First-principles data

1. PdK₂Br₄ (space group C2/m): r2SCAN+rVV10 magnetic moment 0.00 μ_B/atom
2. ZrPdSrSe₃ (space group Cmcm): optB86b-vdW formation enthalpy -1.39 eV atom⁻¹
3. RuFe₂V (space group P4mm): r²SCAN highest magnetic moment on any atom 3.11 μ_B, magnetization 1.12 T, absolute spin polarisation at the Fermi level 38 %
4. BaSb₂ (space group P2₁/m): r²SCAN formation enthalpy -0.90 eV atom⁻¹